First-principles data

With optB88-vdW//rev-vdW-DF2, we obtain for Al(N(CH3)2)2(Me-amd) adsorbed on Al/Cu-terminated η2-CuAl(001) (axes b < c < a) (Me-amd: N,N'-dimethylacetamidinate) (remark: the same calculation in rev-vdW-DF2 missed its lab check on binding energies) a free energy of adsorption with harmonic vibrational contributions at 200 °C and 10 Pa of -1.28 eV, a free energy of adsorption with harmonic vibrational contributions at 300 °C and 10 Pa of -0.90 eV and a free energy of adsorption with harmonic vibrational contributions at 400 °C and 10 Pa of -0.52 eV.
With RPBE//rev-vdW-DF2, we obtain for AlH2(acac) adsorbed on Al/Ru-terminated RuAl(110) (acac: acetylacetonate) (remark: the same calculation in rev-vdW-DF2 missed its lab check on binding energies) a free energy of adsorption with harmonic vibrational contributions at 200 °C and 10 Pa of -1.50 eV, a free energy of adsorption with harmonic vibrational contributions at 300 °C and 10 Pa of -1.22 eV and a free energy of adsorption with harmonic vibrational contributions at 400 °C and 10 Pa of -0.95 eV.
Calculations on CH₃C(CH₂)NH₂/Pt(111) with optB88-vdW//rev-vdW-DF2 (remark: the same calculation in rev-vdW-DF2 missed its lab check on binding energies) yield a free energy of adsorption with harmonic vibrational contributions at 200 °C and 10 Pa of -0.49 eV, a free energy of adsorption with harmonic vibrational contributions at 300 °C and 10 Pa of -0.19 eV and a free energy of adsorption with harmonic vibrational contributions at 400 °C and 10 Pa of 0.12 eV.
With optB88-vdW//rev-vdW-DF2, we obtain for SiCl₃N(CH₃)₂ adsorbed on the (010) surface of NiSi with mixed Ni/Si termination (lattice parameters b < a < c) (remark: the same calculation in rev-vdW-DF2 missed its lab check on binding energies) a free energy of adsorption with harmonic vibrational contributions at 200 °C and 10 Pa of 0.53 eV, a free energy of adsorption with harmonic vibrational contributions at 300 °C and 10 Pa of 0.80 eV and a free energy of adsorption with harmonic vibrational contributions at 400 °C and 10 Pa of 1.06 eV.
With optB88-vdW//rev-vdW-DF2, we obtain for Al(N(CH3)2)2(CH3O) adsorbed on Al-terminated D023-ZrAl3(110) (remark: the same calculation in rev-vdW-DF2 missed its lab check on binding energies) a free energy of adsorption with harmonic vibrational contributions at 200 °C and 10 Pa of -1.73 eV, a free energy of adsorption with harmonic vibrational contributions at 300 °C and 10 Pa of -1.38 eV and a free energy of adsorption with harmonic vibrational contributions at 400 °C and 10 Pa of -1.03 eV.
With optB88-vdW//rev-vdW-DF2, we obtain for CH₂CCHCCH(ads) on NiAl(100) with Al termination (remark: the same calculation in rev-vdW-DF2 missed its lab check on binding energies) a free energy of adsorption with harmonic vibrational contributions at 200 °C and 10 Pa of -3.02 eV, a free energy of adsorption with harmonic vibrational contributions at 300 °C and 10 Pa of -2.69 eV and a free energy of adsorption with harmonic vibrational contributions at 400 °C and 10 Pa of -2.37 eV.
With rev-vdW-DF2, we obtain for TiCpCl3 adsorbed on Si/Ti-terminated Ti5Si3(0001) (remark: this method missed its lab check on binding energies; the program warned about an electronic state) a free energy of adsorption with harmonic vibrational contributions at 200 °C and 10 Pa of -1.12 eV, a free energy of adsorption with harmonic vibrational contributions at 300 °C and 10 Pa of -0.83 eV and a free energy of adsorption with harmonic vibrational contributions at 400 °C and 10 Pa of -0.55 eV.
Calculations on AlCp adsorbed on Al/Cu-terminated θ-CuAl2(101) with RPBE//rev-vdW-DF2 (remark: the same calculation in rev-vdW-DF2 missed its lab check on binding energies) yield a free energy of adsorption with harmonic vibrational contributions at 200 °C and 10 Pa of 0.07 eV, a free energy of adsorption with harmonic vibrational contributions at 300 °C and 10 Pa of 0.31 eV and a free energy of adsorption with harmonic vibrational contributions at 400 °C and 10 Pa of 0.54 eV.
Calculations on N₂(ads) on Ni₂Al₃(10-11) with Al termination with r2SCAN+rVV10//rev-vdW-DF2 (remark: the same calculation in rev-vdW-DF2 missed its lab check on binding energies) yield a free energy of adsorption with harmonic vibrational contributions at 200 °C and 10 Pa of -0.14 eV, a free energy of adsorption with harmonic vibrational contributions at 300 °C and 10 Pa of 0.12 eV and a free energy of adsorption with harmonic vibrational contributions at 400 °C and 10 Pa of 0.37 eV.
With r2SCAN+rVV10//rev-vdW-DF2, we obtain for CH₃ on the Mo/Si-terminated (110) surface of tetragonal MoSi₂ (remark: the same calculation in rev-vdW-DF2 missed its lab check on binding energies) a free energy of adsorption with harmonic vibrational contributions at 200 °C and 10 Pa of -0.63 eV, a free energy of adsorption with harmonic vibrational contributions at 300 °C and 10 Pa of -0.38 eV and a free energy of adsorption with harmonic vibrational contributions at 400 °C and 10 Pa of -0.13 eV.
Calculations on RhCl(CO)2 adsorbed on Rh(100) with rev-vdW-DF2 (remark: this method missed its lab check on binding energies; some starts fell apart, so it may be short-lived) yield a free energy of adsorption with harmonic vibrational contributions at 200 °C and 10 Pa of -2.66 eV, a free energy of adsorption with harmonic vibrational contributions at 300 °C and 10 Pa of -2.38 eV and a free energy of adsorption with harmonic vibrational contributions at 400 °C and 10 Pa of -2.11 eV.
With rev-vdW-DF2, we obtain for SiBr₂I₂/ZrSi₂(021) (c < a < b setting, Si-terminated) (remark: this method missed its lab check on binding energies; some starts fell apart, so it may be short-lived) a free energy of adsorption with harmonic vibrational contributions at 200 °C and 10 Pa of 0.46 eV, a free energy of adsorption with harmonic vibrational contributions at 300 °C and 10 Pa of 0.73 eV and a free energy of adsorption with harmonic vibrational contributions at 400 °C and 10 Pa of 0.99 eV.